Calculations on an In vacancy near the In-terminated InP(001)/Al2O3 interface (IF 1, upper cation-terminated (001) InP face against Al2O3, depth 0.2 Å in InP, NN: 3 O, 2 P) with HSE (remark: one site in one model; includes a wider rearrangement of the stack; not converged with the cell's size; a charge may be bound only by the small cell; this method missed its lab check) yield an effective Hubbard correlation energy U of the defect at charge -1 of -1.24 eV and an effective Hubbard correlation energy U of the defect at charge -2 of 1.32 eV.

Calculations on platinum in place of an niobium atom in amorphous NbN (avg. over sites) with RPBE on r2SCAN geometries (remark: not checked against measurements; a learned potential made the glass; some hops don't start from their lowest state; some hops end in hardly any well; sites were chosen for an easy hop of the host's atom) yield a migration barrier into a neighboring Nb vacancy of 0.77 eV.

Calculations on Bi_Ga in beta-Ga2O3 (Ga site with 6 O ligands, mean bond length 2.00 Å, net spin moment 0 μB when the charge is +2 and 1 μB when it is +1) with r2SCAN + one-dimensional multiphonon theory with HSE06 coupling (remark: the host also self-traps holes; other routes probably dominate; the repulsion is overstated; such values missed their lab check badly, and real capture can be far faster) yield a hole trapping cross-section at 300 K, direct multiphonon mechanism, trap charge +1 before capture of 1e-21 cm².

With HSE06 (relaxed in HSE06), we obtain for Cl_O in amorphous In-Ga oxide (In:Ga = 1:5) (O site, originally CN = 3 with r(O–Ga) = 1.85, 1.90, 1.91 Å) (remark: a learned potential made the glass; not checked against measurements; one site in one model; includes a lasting rearrangement of the glass) a ΔE for filling V_O with ½Cl2 (q = 0 → +1, E_F = E_CBM, negative if favorable) of -0.83 eV and a ΔE for filling V_O with ½Cl2 (q = +2 → +1, E_F = E_CBM, negative if favorable) of -1.48 eV.

With r2SCAN with semicore states, we obtain for an In atom (bonded to 5 O at 2.07 to 2.32 Å) in amorphous In2O3 (defect-free, quenched sample 5) (remark: such values missed their lab check, which had only other elements; a learned potential made the glass; the sign means little, as η is near 1) a ¹¹⁵In quadrupolar coupling constant C_Q of 108 MHz.

With RPBE//rev-vdW-DF2, we obtain for the reaction SiH3OC(CF3)(CHC(CF3)(O))* → hfac* + SiH3* on Ir(111) (hfac: hexafluoroacetylacetonate) (remark: the path may rise further; it probably has a faster way to split; only an estimate, as no saddle converged; further bonds break past the saddle; the reactant is unbound in this method, so this means little) an activation barrier relative to the adsorbed reactant of 0.42 eV.

With PBE0-D3(BJ)/SMD//B3LYP-D4 with 12 explicit outer waters, we obtain for the complex formation step C3H4N2 + [Ru(C3H4N2)2(H2O)4]³⁺ ⇌ [Ru(C3H4N2)3(H2O)3]³⁺ + H2O in aqueous medium (ligand, in any protonation state: imidazole) (remark: the same calculation in ωB97M-V/SMD missed its lab check; the method's mean absolute error on like measurements is 3.3 log units) a log₁₀ K_bind (25 °C) of 9.9.

With r2SCAN molecular dynamics, we obtain for one impact of a neutral 5 eV H atom on initially clean buckled-dimer Si(100)-p(2×2) with 10.2 Cl atoms added per nm² (normal incidence, aimed 0.1 Å from the highest Si atom, on a line passing 1.85 Å from an Cl 1.0 Å above the top and 0.10 Å from an Si at the top, slab at 0 K, depths below the host's highest atom, negative above it) (remark: one trajectory, not a mean) an instantaneous penetration depth of the projectile at 13.1 fs of -1.84 angstrom, an instantaneous penetration depth of the projectile at 15.3 fs of -2.44 angstrom and an instantaneous penetration depth of the projectile at 17.5 fs of -3.03 angstrom.